Computed values

Task: estimate the r2SCAN+rVV10 result for the reaction MoCl5 → MoCl4* + Cl* at a full inhibitor layer of hexafluoroacetylacetone (enol) (bound by Hhfac → C5HO2F6* + ½ H2; 2.8 per nm²) on bare TiN(100) slab (1.78 nm² surface unit cell) (remark: not checked against measurements; an unconfirmed saddle; the adsorbed precursor is ionized, so this holds only at about one per cell).
Answer: activation energy from the adsorbed state 0.81 eV

Task: estimate the ωB97M(2)//PBE0-D3(BJ) result for the gas-phase reaction Ta(OtBu)5 + HF → TaF(OtBu)4 + tBuOH (remark: not checked against measurements).
Answer: enthalpy change of the reaction at 298 K -50.7 kJ mol⁻¹

Q: What does PBEsol on rescaled r2SCAN geometries give for an isolated 1.84 nm thick (110) slab of CuAl2 in I4/mcm (17 atomic planes, both surfaces truncated at the Al plane 1.35 Å above the next Al plane, ordered array of 4.9 H adatoms per nm² on the upper surface, current in the [001] direction at 300 K) (remark: not checked against measurements)?
A: The ballistic conductance per unit width is 17.5 G₀/nm, the conductance per unit cross-section in the ballistic limit is 0.738 ×10¹⁵ S/m², the specific ballistic conductance (G/A) divided by its bulk value is 0.645, the CRTA conductivity divided by the bulk value at identical τ is 0.471 and the G_bal/G_bal,clean along the same crystal direction is 0.849.

Task: estimate the r2SCAN + Boltzmann transport with a constant relaxation time result for Pt2ZrIn in Fm-3m (r2SCAN lattice parameters and atomic positions) (remark: this method missed its lab check on Hall coefficients for a constant mean free path; the lattice has imaginary phonons at 295 K in one or more functionals).
Answer: initial slope dρ_H/dB of the ordinary Hall resistivity at 295 K (negative if electron-like) 0.223 ×10⁻¹⁰ m³/C

Task: estimate the r2SCAN result for Gd-doped polar orthorhombic ZrO2 (Pca2₁) with Gd on 12.5% of cation sites and charge-compensating vacancies on 3.12% of O sites (coherently strained (111) film, 0% biaxial, disorder represented by one Zr28Gd4O62 quasirandom cell, single ferroelectric domain, 1-axis long, 3-axis parallel to the fluorite-referenced polarization) (remark: not checked against measurements; a more distorted form of the stress-free polar phase is lower; functionals disagree widely).
Answer: d33,f along the film normal -0.54 pm/V

Q: What does HSE06 give for C_As–Va_As in cubic AlAs (lowest-energy structure taken separately for each charge) (remark: not checked against measurements)?
A: The relaxation volume at charge +2, Fermi level at the top of the valence band is -12.3 Å3, the relaxation volume in charge state +2 with the Fermi level at the conduction band minimum is -19.2 Å3, the lower bound over defect orientations of the formation energy change per unit tensile biaxial strain in the (001) plane, charge +2, Fermi level at VBM is 23 meV/%, the largest (most positive) strain derivative of the formation energy among defect orientations, (001) biaxial tension, charge state +2, Fermi level at the valence band maximum is 80 meV/%, the dE_f/dε for uniaxial stress ∥ [110] (ε > 0 in tension, q = +2, EF = E_VBM, min. over orientations) is -11 meV/% and the upper limit over orientations of the formation energy vs. tensile strain slope, uniaxial stress along [110], charge +2, Fermi energy at the valence band edge is 41 meV/%.

Q: What does r2SCAN give for an O atom (bonded to 3 In and 1 Ga; to 2 In and 1 Ga without the defect; 3.98 Å from the defect) at an O vacancy (charge +2; the missing O was bonded to 1 Ga and 2 Zn; nearest metals Zn at 2.2 Å, Ga at 2.5 Å, Zn at 2.8 Å, Ga at 3.1 Å and Ga at 3.5 Å) in amorphous InGaZnO4 (remark: not checked against measurements; a learned potential made the glass; without the cell's charged background, about 0.2 eV higher per unit of positive charge; with the core hole its sign may differ)?
A: The O 1s binding energy shift without final-state effects, relative to the O average in the defect-free film is 0.24 eV and the O 1s BE shift (initial state only, same atom, defective minus pristine) is 0.31 eV.

Q: What does r2SCAN give for β-Ga2O3 (C2/m) with Ce on 4.17% of the Ga sites (1.6×10²¹ cm⁻³) (periodic array of neutral dopants, site beside 6 O, at the undoped r2SCAN lattice, site symmetry m) (remark: the same calculation in HSE06 missed its lab check; dopant states pin the Fermi level, so the carrier count is an estimate)?
A: The spin-orbit-induced relative change in m*_opt of the undoped host at equivalent rigid-band electron doping is 0.0 %.

Task: estimate the RPBE + transition-state theory with r2SCAN vibrations result for Al3Sc in Pm-3m (Sc-rich by 0.2 at.%) (remark: the same calculation in r2SCAN missed its lab check on diffusion in compounds; a lower path may exist).
Answer: local Arrhenius slope at 300 °C, as an activation energy, of the net-transport (not tracer) diffusivity of Sc 1.68 eV, lg D of Sc at 100 °C, mass-transport diffusivity rather than tracer diffusivity, D in cm² s⁻¹ -27.1, lg D of Sc at 300 °C, mass-transport diffusivity rather than tracer diffusivity, D in cm² s⁻¹ -19.1 and lg D of Sc at 400 °C, mass-transport diffusivity rather than tracer diffusivity, D in cm² s⁻¹ -16.9

Q: What does r2SCAN give for Cl at the Ir(111)/N-terminated wurtzite AlN(000-1) coincidence interface (one solute per 0.77 nm² of interface, lattice-matched at 4:3 surface cells with a 30° twist, mismatch strain of 1% and 1% taken up by AlN) (remark: this method missed its lab check; an idealized interface, with no sites tried inside the AlN; includes a transfer of charge that parted faces wouldn't have)?
A: The free-surface minus interface segregation energy per solute atom (Rice-Wang, negative = embrittling), with the solute on the AlN fracture surface is -2.87 eV and the change in Griffith work of interfacial separation due to the solute, per unit area, solute on the AlN free surface after cleavage is -0.60 J/m².

Q: What does r2SCAN give for an O atom (bonded to 1 Ga and 3 Zn; 2.55 Å from the defect) at an O vacancy (charge 0; the missing O was bonded to 1 In, 1 Ga and 2 Zn; nearest metals Ga at 1.8 Å, Zn at 1.9 Å, Zn at 2.4 Å, In at 2.5 Å and In at 3.4 Å) in amorphous indium gallium zinc oxide with an atomic ratio of In:Ga:Zn = 3:1:2 (remark: not checked against measurements; a learned potential made the glass; with the core hole its sign may differ)?
A: The O 1s binding energy shift without final-state effects, relative to the O average in the defect-free film is 0.43 eV and the O 1s BE shift (initial state only, same atom, defective minus pristine) is 0.13 eV.

Task: estimate the PBE0-D3(BJ)//ωB97X-D3(BJ) result for ion-pair production in the gas phase (e + YCl3(CO) → YCl2(CO)⁺ + Cl⁻ + e) (remark: not checked against measurements).
Answer: 0 K thermochemical threshold energy 8.01 eV

Task: estimate the r2SCAN result for interstitial F segregated to the RuAl(110)/TiN(111) interface with Ti termination of the TiN (one solute per 1.64 nm² of interface, lattice-matched at 13:21 surface cells with a 11.3° twist, mismatch strain of 1.7% and -1.2% taken up by TiN) (remark: not checked against measurements; an idealized interface, with no sites tried inside the TiN; the conductor would break within itself first).
Answer: E_seg,FS (interstitial site in bulk RuAl, solute on the TiN fracture surface, negative if favourable) -6.34 eV

Task: estimate the rev-vdW-DF2 result for Au on Pt's site beside a vacancy of Se in free-standing monolayer 1T-PtSe2 (remark: an unsure charge correction; such values missed their lab check).
Answer: E(+2/+1) - E_VBM -0.87 eV, E_CBM - E(+2/+1) 2.17 eV and ε(+2/+1) vs. vacuum -6.73 eV

Task: estimate the r2SCAN ΔSCF on r2SCAN+rVV10 geometries result for a C atom (bonded to H and 2 C) of intact adsorbed pyridine on pristine ruthenium (0001) substrate (θ = 0.99 nm⁻²) (remark: not checked against measurements).
Answer: core-level C 1s binding-energy shift (relative to C bonded to H and 2 C in gaseous pyridine, 1.39 and 1.39 Å from its heavy neighbours, after adding the adsorbate-free surface's work function) -1.43 eV, initial-state part of the C 1s shift (relative to C bonded to H and 2 C in gaseous pyridine, 1.39 and 1.39 Å from its heavy neighbours, after adding the adsorbate-free surface's work function) 1.88 eV and final-state (screening) part of the C 1s shift (relative to C bonded to H and 2 C in gaseous pyridine, 1.39 and 1.39 Å from its heavy neighbours, after adding the adsorbate-free surface's work function) -3.31 eV

Q: What does r2SCAN give for C on O's site next to N on O's site in bixbyite In2O3 in Ia-3 (in its lowest form at each charge) (remark: not checked against measurements)?
A: The relaxation volume at charge +3, Fermi level at the top of the valence band is 13.8 Å3, the relaxation volume in charge state +3 with the Fermi level at the conduction band minimum is 30.0 Å3, the lower bound over defect orientations of the formation energy change per unit tensile biaxial strain in the (001) plane, charge +3, Fermi level at VBM is -152 meV/%, the largest (most positive) strain derivative of the formation energy among defect orientations, (001) biaxial tension, charge state +3, Fermi level at the valence band maximum is -139 meV/%, the dE_f/dε for uniaxial stress ∥ [110] (ε > 0 in tension, q = +3, EF = E_VBM, min. over orientations) is -68 meV/% and the upper limit over orientations of the formation energy vs. tensile strain slope, uniaxial stress along [110], charge +3, Fermi energy at the valence band edge is -31 meV/%.